* Al8SbAs7 in F-43m, interstitial Mg, an ordered alloy: r2SCAN magnesium Bader net charge at a total defect charge of +2 1.63 e
* MgCl2(10-14), top Mg atom (originally bonded to 5 Cl) carrying 2 CH3COO (the surface has 2 Cl fewer), 1.56 nm² cell: r2SCAN+rVV10 atoms-in-molecules (AIM) Bader charge of Mg 1.75 e, total ligand charge from Bader analysis -1.81 e, outward relaxation of the Mg atom 0.30 Å, minimum bond length of the Mg atom to the surface 2.39 Å, CN of Mg to the surface (remaining bonds, excluding ligands) 3